Simulation summary

Calculations on an isolated sheet of LiH2N (space group C2/c, monoclinic) (1 layer) with HISS yield a CBM effective mass of 0.77 m₀. Calculations on a sheet of Ga2TeSe (space group C2/m) (1 layer) with r²SCAN+D3(BJ) yield a CBM effective mass of 0.21 m₀. With DFT (PBEsol), we obtain for Ti4Ru2NiPtBi4 (space group I-4, tetragonal) a CBM effective mass of 1.07 m₀. With GLLB-SC, we obtain for Sn3S4Se2 (space group C2/m, monoclinic) (remark: doubtful) a CBM effective mass of 0.40 m₀. Calculations on CaLaAgTe3 (space group P21/m, monoclinic) with TASK yield a CBM effective mass of 0.43 m₀. With HSE06 hybrid DFT, we obtain for PoGa2Se4 (space group I4/m) a CBM effective mass of 0.26 m₀. Calculations on CaMnOS (space group Cmc21, orthorhombic) with DFT (PBEsol) (remark: not the ground state) yield a CBM effective mass of 1.84 m₀. With DFT (PBEsol), we obtain for Mg2Cd2ZnS5 (space group Cm) a CBM effective mass of 0.19 m₀. Calculations on anti-Ruddlesden–Popper Ca4As2O with DFT (PBEsol) yield a CBM effective mass of 0.26 m₀. Calculations on Ca2SnTe3 (space group Immm, orthorhombic) with r2SCAN meta-GGA yield a CBM effective mass of 0.13 m₀. Calculations on BaSr3Sn2Te6 (space group P1, triclinic) with SOGGA (remark: doubtful) yield a CBM effective mass of 0.22 m₀. With r2SCAN meta-GGA, we obtain for InGa3P3As (space group Pm, monoclinic) a CBM effective mass of 0.12 m₀. With WC, we obtain for Cs4KAu5 (space group P4/mmm, tetragonal) a CBM effective mass of 0.21 m₀. With DFT (PBEsol), we obtain for KYSiSe4 (space group P21) a CBM effective mass of 0.94 m₀. Calculations on CaMgNbN3 (space group C2, monoclinic) with MS1 yield a CBM effective mass of 0.63 m₀. With rev-vdW-DF2, we obtain for As2SSe2 (space group R-3m, rhombohedral) a CBM effective mass of 0.11 m₀. Calculations on Cd6MgZnS8 (space group Pm) with BLYP yield a CBM effective mass of 0.16 m₀. Calculations on Be2SnSiSb2As2 (space group P1) with MS1 yield a CBM effective mass of 0.28 m₀. With DFT (PBEsol), we obtain for Rb2SiH5F (space group I4mm, tetragonal) a CBM effective mass of 0.57 m₀. With mBEEF, we obtain for Ba2BiNbO6 (space group C2/m, monoclinic) (remark: doubtful) a CBM effective mass of 0.50 m₀. Calculations on In3Ga3AsP5 (space group Pm, monoclinic) with DFT (PBEsol) yield a CBM effective mass of 0.08 m₀. Calculations on InSbSTe2 (space group Pm, monoclinic) with MS-PBEl yield a CBM effective mass of 0.22 m₀. Calculations on Li3VS3Se (space group R3m, rhombohedral) with TASK yield a CBM effective mass of 2.64 m₀. Calculations on LaY3O6 (space group Cm, monoclinic) with DFT-LDA yield a CBM effective mass of 1.01 m₀. With mTASK, we obtain for SrMg2I6 (space group C2/m, monoclinic) a CBM effective mass of 0.77 m₀. Calculations on CaMgSe2 (space group Amm2, orthorhombic) with BLYP yield a CBM effective mass of 0.27 m₀. Calculations on SrMg5Se2S4 (space group C2, monoclinic) with DFT-LDA (remark: doubtful) yield a CBM effective mass of 0.41 m₀. With r²SCAN+rVV10, we obtain for Ca2PbBr6 (space group P-31m, trigonal) a CBM effective mass of 0.72 m₀. Calculations on Nb2VGa3F18 (space group P-1) with WC (remark: doubtful) yield a CBM effective mass of 3.49 m₀. With N12-SX, we obtain for K2Li2HfSe4 (space group C2/m) (remark: doubtful) a CBM effective mass of 0.47 m₀. Calculations on CdSnZn2Te4 (space group I-4, tetragonal) with HSE06 hybrid DFT yield a CBM effective mass of 0.23 m₀. Calculations on Cs2CaZn2Se3S (space group Cm, monoclinic) with r2SCAN meta-GGA yield a CBM effective mass of 0.29 m₀.